Calculated properties

We ran HSE06 hybrid DFT on an interstitial W atom (W_i) in beta-Ga2O3 in C2/m (remark: a lower state may be missing; spin-orbit coupling matters here, and is left out; less sure for a partly filled d or f shell; the host's gap may be too narrow; this method missed its lab check) and found that its E(5+/4+) - E_VBM is 2.22 eV, its E_CBM - E(5+/4+) is 2.01 eV, its E(4+/3+) - E_VBM is 2.99 eV, its E_CBM - E(4+/3+) is 1.23 eV, its E(3+/2+) - E_VBM is 3.48 eV and its E_CBM - E(3+/2+) is 0.75 eV.

When the V_Mo–H_ad complex (V = vanadium) in free-standing ML 2H-MoSe2 is calculated with dielectric-dependent range-separated hybrid r2SCAN (remark: the same atoms are lower as another defect; such values missed their lab check), the E(+/0) - E_VBM is 0.11 eV, the E_CBM - E(+/0) is 2.33 eV, the defect level ε(+1/0) with respect to the vacuum level is -5.88 eV, the E(0/−) - E_VBM is 1.99 eV, the E_CBM - E(0/−) is 0.44 eV and the defect level ε(0/-1) with respect to the vacuum level is -3.99 eV.

We ran rev-vdW-DF2 on Mn on S's site in free-standing monolayer 2H-WS2 (remark: such values missed their lab check) and found that its E(+/0) - E_VBM is -0.10 eV, its E_CBM - E(+/0) is 1.96 eV, its defect level ε(+1/0) with respect to the vacuum level is -6.03 eV, its E(0/−) - E_VBM is 1.94 eV, its E_CBM - E(0/−) is -0.08 eV and its defect level ε(0/-1) with respect to the vacuum level is -3.99 eV.

We ran HSE06 hybrid DFT on a Pd-for-Si substitution (Pd_Si) in zinc-blende SiGe (alloy with ordered site occupancy, spin-only moment 1 μ_B at charge state +1, 0 μ_B at charge state 0) (remark: the same atoms are lower as another defect; the spin is unsure) and found that its E(+/0) - E_VBM is 0.22 eV and its E_CBM - E(+/0) is 0.87 eV.

We ran r2SCAN with HSE06 band edges on a La-for-Ta substitution (La_Ta) in B-Ta2O5 (remark: less sure for a partly filled d or f shell; the host's gap is unsure) and found that its E(2+/0) - E_VBM is 1.15 eV, its E_CBM - E(2+/0) is 3.59 eV, its E(0/2−) - E_VBM is 1.59 eV and its E_CBM - E(0/2−) is 3.15 eV.

When N_O in a-InGaZnO4 (on a threefold-coordinated O site with Ga (1.89, 1.89 Å) and In (2.20 Å) neighbors in the pristine host) is calculated with HSE06 hybrid DFT (remark: a learned potential made the glass; not checked against measurements, and a related check on crystals missed; one site in one model), the E(+/−) - E_VBM is 1.75 eV.

When a Ti-for-Zr substitution (Ti_Zr) in monoclinic ZrO2 (charge-state-specific ground-state geometry) is calculated with DD-r2SCAN (remark: not checked against measurements), the E(0/−) - E_VBM is 4.07 eV, the dε(0/-1)/dP, referenced to the VBM is 26 meV/GPa and the pressure coefficient of the depth of the (0/-1) charge transition level below the conduction band edge is -25 meV/GPa.

We ran dielectric-dependent range-separated hybrid r2SCAN on an adatom of Pt on free-standing monolayer 2H-MoS2 (remark: a charge is only barely stable; such values missed their lab check) and found that its E(0/−) - E_VBM is 2.72 eV, its E_CBM - E(0/−) is 0.03 eV and its defect level ε(0/-1) with respect to the vacuum level is -3.94 eV.

When Au on Zr's site in PbZrO3 in Pbam is calculated with G0W0@r2SCAN + r2SCAN relaxation energies (remark: spin-orbit coupling matters here, and is left out; less sure for a partly filled d or f shell; the host's gap is unsure; not converged with the cell's size; not checked against measurements), the E(+/−) - E_VBM is 1.14 eV and the E(−/3−) - E_VBM is 1.30 eV.

When interstitial H next to interstitial H in wurtzite AlN in P63mc (in its lowest form at each charge) is calculated with DD-r2SCAN (remark: the pair may not be bound; not checked against measurements), the E(0/2−) - E_VBM is 4.73 eV, the dε(0/-2)/dP, referenced to the VBM is 11 meV/GPa and the pressure coefficient of the depth of the (0/-2) charge transition level below the conduction band edge is 32 meV/GPa.

We ran HSE06 hybrid DFT on a vacancy of O in HfZrO4 in Pc (on the O site with 2 Hf + 2 Zr neighbours at a mean 2.19 Å, net spin 0 μB at charge 0 and 1 μB at charge -1, in a metastable form at charge 0) and found that its E(0/−) - E_VBM is 5.08 eV and its E_CBM - E(0/−) is 0.53 eV.

When In on B's site in Al7BN8 in Cm (an ordered alloy) is calculated with HSE06 hybrid DFT (remark: the carriers may be the host's own; a charge may not be stable; the host's gap may be too narrow), the E(0/2−) - E_VBM is 4.70 eV and the E_CBM - E(0/2−) is 0.36 eV.

When an interstitial Rh atom (Rh_i) in β-Si3N4 (spin state with total moment 2 μB for defect charge +1 and 1 μB for defect charge 0) is calculated with HSE06 hybrid DFT, the E(+/0) - E_VBM is 3.13 eV and the E_CBM - E(+/0) is 2.63 eV.

We ran dielectric-dependent range-separated hybrid r2SCAN on Al on B's site beside a vacancy of N in free-standing monolayer h-BN (remark: such values missed their lab check) and found that its E(+/0) - E_VBM is 2.84 eV, its defect level ε(+1/0) with respect to the vacuum level is -5.00 eV, its E(0/−) - E_VBM is 5.68 eV and its defect level ε(0/-1) with respect to the vacuum level is -2.17 eV.

We ran HSE06 hybrid DFT on a Nb-for-Hf substitution (Nb_Hf) in monoclinic HfO2 (spin state with total moment 1 μB for defect charge 0 and 2 μB for defect charge -1) and found that its E(0/−) - E_VBM is 4.53 eV and its E_CBM - E(0/−) is 1.19 eV.

We ran HSE06 hybrid DFT on Ga on Ge's site in cristobalite-like GeSe2 in I-42d (remark: the host's gap may be too narrow; not checked against measurements) and found that its E(+/−) - E_VBM is 0.36 eV and its E_CBM - E(+/−) is 2.11 eV.

We ran r2SCAN with HSE06 band edges on a Cl-for-As substitution (Cl_As) in CuAu-I GaAlAs2 (ordered phase of the alloy) (remark: a charge may not be stable) and found that its E(0/−) - E_VBM is 1.83 eV and its E_CBM - E(0/−) is 0.01 eV.

When In adsorbed on free-standing single-layer 2H-WSe2 is calculated with dielectric-dependent range-separated hybrid r2SCAN (remark: a charge is only barely stable; such values missed their lab check), the E(0/−) - E_VBM is 2.52 eV, the E_CBM - E(0/−) is 0.06 eV and the defect level ε(0/-1) with respect to the vacuum level is -3.25 eV.

When a Ga-for-Sn substitution (Ga_Sn) in tetragonal rutile SnO2 (charge-state-specific ground-state geometry) is calculated with DD-r2SCAN (remark: not checked against measurements), the E(+/0) - E_VBM is 1.00 eV, the dε(+1/0)/dP, referenced to the VBM is -9 meV/GPa and the pressure coefficient of the depth of the (+1/0) charge transition level below the conduction band edge is 62 meV/GPa.

When a Cd-for-C substitution (Cd_C) in 3C-SiC is calculated with r2SCAN with HSE06 band edges (remark: a lower state may be missing), the E(2+/+) - E_VBM is 1.40 eV, the E_CBM - E(2+/+) is 0.82 eV, the E(+/0) - E_VBM is 2.19 eV and the E_CBM - E(+/0) is 0.04 eV.

When a P-for-O substitution (P_O) in rock-salt MgO (charge-state-specific ground-state geometry) is calculated with r2SCAN meta-GGA (remark: not checked against measurements), the E(+/0) - E_VBM is 1.50 eV, the dε(+1/0)/dP, referenced to the VBM is 10 meV/GPa and the pressure coefficient of the depth of the (+1/0) charge transition level below the conduction band edge is 51 meV/GPa.

When a Cu–Zn defect pair (Cu_i–Zn_Si) in diamond cubic Si in Fd-3m (charge-state-specific ground-state geometry) is calculated with DD-r2SCAN (remark: the spin is unsure), the E(+/0) - E_VBM is 0.06 eV, the dε(+1/0)/dP, referenced to the VBM is -4 meV/GPa and the pressure coefficient of the depth of the (+1/0) charge transition level below the conduction band edge is -13 meV/GPa.

We ran HSE06 hybrid DFT on N on O's site next to a vacancy of O in alpha-Al2O3 in R-3c (in its lowest form at each charge) (remark: not checked against measurements) and found that its E(+/0) - E_VBM is 4.08 eV, its dε(+1/0)/dP, referenced to the VBM is -14 meV/GPa and its pressure coefficient of the depth of the (+1/0) charge transition level below the conduction band edge is 65 meV/GPa.

We ran DD-RSH-CAM on an As-for-Se substitution (As_Se) in Zn4SeS3 in P-43m (ordered phase of the alloy) (remark: this method missed its lab check) and found that its E(+/0) - E_VBM is 0.84 eV, its E_CBM - E(+/0) is 2.86 eV, its E(0/−) - E_VBM is 1.35 eV and its E_CBM - E(0/−) is 2.35 eV.

We ran r2SCAN+rVV10 with HSE06 band edges + a hydrogenic model with r2SCAN's band mass on a Hf-for-As substitution (Hf_As) in alpha-As2Te3 (Wyckoff position 4i, 6-fold coordinated by Te, average bond length 2.87 Å) (remark: spin-orbit coupling matters here, and is left out; less sure for a partly filled d or f shell; this method missed its lab check) and found that its E(+/0) - E_VBM is 0.76 eV and its E_CBM - E(+/0) is 0.00 eV.

We ran HSE06 hybrid DFT on an interstitial N atom (N_i) in cubic Y2O3 in Ia-3 (remark: a lower state may be missing; the guest may have taken a host atom's site; the host's gap may be too narrow; this method missed its lab check) and found that its E(−/3−) - E_VBM is 3.54 eV and its E_CBM - E(−/3−) is 2.11 eV.

When Si adsorbed on free-standing single-layer 2H-MoTe2 is calculated with HSE06 hybrid DFT (remark: the same atoms are lower as another defect; such values missed their lab check), the E(0/−) - E_VBM is 1.32 eV, the E_CBM - E(0/−) is 0.25 eV and the defect level ε(0/-1) with respect to the vacuum level is -3.90 eV.

We ran HSE06 hybrid DFT on a copper atom occupying a boron lattice site in zinc-blende AsB (remark: less sure for a partly filled d or f shell; this method missed its lab check) and found that its E(+/0) - E_VBM is 0.14 eV, its E_CBM - E(+/0) is 1.69 eV, its E(0/−) - E_VBM is 0.55 eV, its E_CBM - E(0/−) is 1.28 eV, its E(−/2−) - E_VBM is 1.21 eV and its E_CBM - E(−/2−) is 0.62 eV.

We ran r2SCAN with HSE06 band edges + a hydrogenic model with r2SCAN's band mass on Mg on In's site in wurtzite InN in P63mc (remark: an unsure finite-size correction; this method missed its lab check) and found that its E(0/−) - E_VBM is 0.05 eV and its E_CBM - E(0/−) is 0.63 eV. Experiment gives InN (wurtzite, P63mc) a defect level above the valence band of 60 meV (for Mg, acceptor activation energy).

When Fe on Cd's site in zinc-blende CdS in F-43m is calculated with r2SCAN with HSE06 band edges (remark: less sure for a partly filled d or f shell; this method missed its lab check), the E(+/0) - E_VBM is 1.19 eV and the E_CBM - E(+/0) is 0.92 eV.

When N_O in amorphous In-Ga-Zn-O (In:Ga:Zn = 3:2:1) (at an O site originally bonded to Ga at 1.88 Å, Zn at 2.15 Å, In at 2.17 Å, Ga at 2.25 Å) is calculated with r2SCAN meta-GGA (remark: a learned potential made the glass; not checked against measurements, and a related check on crystals missed; one site in one model), the E(+/−) - E_VBM is 0.31 eV.

When a Si-for-F substitution (Si_F) in trigonal YOF is calculated with G0W0@r2SCAN + r2SCAN relaxation energies (remark: an unsure finite-size correction; the host's gap may be too narrow; not converged with the cell's size; not checked against measurements), the E(5+/3+) - E_VBM is 3.73 eV.